DFT results

| formula | space group | case | method | remark | isotropic ¹¹B hyperfine coupling constant [MHz] | ¹¹B anisotropic hyperfine constant b (A∥ = a + 2b) [MHz] |
|---|---|---|---|---|---|---|
| BN | F-43m | C on N's site next to S on N's site, charge +1, spin 1/2, about Cs symmetry, nucleus: B with 3 N at 1.54 to 1.55 Å and 1 C at 1.70 Å, 1.7 Å from the atom with the most spin | hybrid DFT (HSE06) | in a test radical the isotropic part was over 25% off the all-electron value | 23.7 | 14.5 |